We ran r2SCAN on ScTa4C4 (space group I4/m, tetragonal) and found that its states at the Fermi level is 0.18 per eV per atom. When Cs2Ca2InCl7 (space group I4/mmm) is calculated with r2SCAN+rVV10, the energy above hull is 58 meV/atom, the cohesive energy is 3.84 eV/atom and the density is 3.02 g/cm³.